We ran r2SCAN on Ce3AlVS7 [P6_3, #173] (at T = 600 K) and found that its phonon thermal conductivity (κ_ph) is 1.1 W/m·K, its monoisotopic lattice thermal conductivity is 1.1 W/m·K, its lattice thermal conductivity at a grain size of 100 nm is 0.91 W/m·K, its thermal diffusivity α (lattice only) is 0.59 mm²/s, its heat capacity at constant volume (C_v) is 1.80 MJ/(m³ K) and its anharmonic phonon linewidth as a percentage of phonon frequency (weighted by heat capacity) is 3.6.
When NaP4N7 [C2/c, #15] (at T = 600 K) is calculated with r2SCAN, the κ_L along a is 6.1 W/m·K, the κ_lat (b axis) is 8.1 W/m·K and the κ_L along c is 14 W/m·K.
When AuScS2 [R-3m, #166] (at T = 300 K) is calculated with r2SCAN, the phonon thermal conductivity (κ_ph) is 7.6 W/m·K, the monoisotopic lattice thermal conductivity is 7.6 W/m·K, the lattice thermal conductivity at a grain size of 100 nm is 5.0 W/m·K, the thermal diffusivity α (lattice only) is 4.6 mm²/s, the heat capacity at constant volume (C_v) is 1.65 MJ/(m³ K) and the anharmonic phonon linewidth as a percentage of phonon frequency (weighted by heat capacity) is 1.8.
When Ca6GaN5 [P6_3/mcm, #193] (at T = 600 K) is calculated with r2SCAN, the κ_L along a is 1.9 W/m·K, the κ_lat (b axis) is 1.9 W/m·K and the κ_L along c is 2.1 W/m·K.
We ran r2SCAN on RbGdO2 [R-3m, #166] (at T = 300 K) and found that its phonon thermal conductivity (κ_ph) is 6.9 W/m·K, its monoisotopic lattice thermal conductivity is 7.0 W/m·K, its lattice thermal conductivity at a grain size of 100 nm is 5.3 W/m·K, its thermal diffusivity α (lattice only) is 3.3 mm²/s, its heat capacity at constant volume (C_v) is 2.08 MJ/(m³ K) and its anharmonic phonon linewidth as a percentage of phonon frequency (weighted by heat capacity) is 2.0.
We ran r2SCAN on Ca3Ta2O8 [I4_1/a, #88] (at T = 300 K) and found that its phonon thermal conductivity (κ_ph) is 2.0 W/m·K, its monoisotopic lattice thermal conductivity is 2.0 W/m·K, its lattice thermal conductivity at a grain size of 100 nm is 1.7 W/m·K, its thermal diffusivity α (lattice only) is 0.82 mm²/s, its heat capacity at constant volume (C_v) is 2.45 MJ/(m³ K) and its anharmonic phonon linewidth as a percentage of phonon frequency (weighted by heat capacity) is 3.5.
We ran r2SCAN+rVV10 on RbFeSe2 [C2/c, #15] (at T = 300 K) and found that its phonon thermal conductivity (κ_ph) is 1.3 W/m·K, its monoisotopic lattice thermal conductivity is 1.3 W/m·K, its lattice thermal conductivity at a grain size of 100 nm is 1.1 W/m·K, its thermal diffusivity α (lattice only) is 0.96 mm²/s, its heat capacity at constant volume (C_v) is 1.36 MJ/(m³ K) and its anharmonic phonon linewidth as a percentage of phonon frequency (weighted by heat capacity) is 2.5.
We ran r2SCAN+rVV10 on Cd3TeSe2 [Fdd2] (at 300 K) and found that its phonon thermal conductivity (κ_ph) is 2.7 W/m·K, its monoisotopic lattice thermal conductivity is 2.7 W/m·K, its lattice thermal conductivity at a grain size of 100 nm is 1.5 W/m·K, its thermal diffusivity α (lattice only) is 2.1 mm²/s, its heat capacity at constant volume (C_v) is 1.32 MJ/(m³ K) and its anharmonic phonon linewidth as a percentage of phonon frequency (weighted by heat capacity) is 3.2.
When Rb3BAs2 [C2/c, #15] (at T = 300 K) is calculated with r2SCAN+rVV10, the phonon thermal conductivity (κ_ph) is 0.61 W/m·K, the monoisotopic lattice thermal conductivity is 0.61 W/m·K, the lattice thermal conductivity at a grain size of 100 nm is 0.53 W/m·K, the thermal diffusivity α (lattice only) is 0.55 mm²/s, the heat capacity at constant volume (C_v) is 1.12 MJ/(m³ K) and the anharmonic phonon linewidth as a percentage of phonon frequency (weighted by heat capacity) is 4.3.
When Cr4SiSe8 [F-43m, #216] (at T = 600 K) is calculated with r2SCAN, the phonon thermal conductivity (κ_ph) is 3.7 W/m·K, the monoisotopic lattice thermal conductivity is 3.7 W/m·K, the lattice thermal conductivity at a grain size of 100 nm is 2.2 W/m·K, the thermal diffusivity α (lattice only) is 2.0 mm²/s, the heat capacity at constant volume (C_v) is 1.87 MJ/(m³ K) and the anharmonic phonon linewidth as a percentage of phonon frequency (weighted by heat capacity) is 2.0.
When Ni2GeO4 [Fd-3m, #227] (at T = 300 K) is calculated with r2SCAN+U, the phonon thermal conductivity (κ_ph) is 37 W/m·K, the monoisotopic lattice thermal conductivity is 38 W/m·K, the lattice thermal conductivity at a grain size of 100 nm is 15 W/m·K, the thermal diffusivity α (lattice only) is 12 mm²/s, the heat capacity at constant volume (C_v) is 3.09 MJ/(m³ K) and the anharmonic phonon linewidth as a percentage of phonon frequency (weighted by heat capacity) is 0.93.
We ran r2SCAN on NbS [P-6m2, #187] (at T = 600 K) (remark: metallic, and in good metals electrons carry most of the heat; by r2SCAN, their part is 40 W/(m K) at 300 K; the lattice part leaves out scattering by electrons, so may be too high) and found that its κ_L along a is 11 W/m·K, its κ_lat (b axis) is 11 W/m·K and its κ_L along c is 16 W/m·K.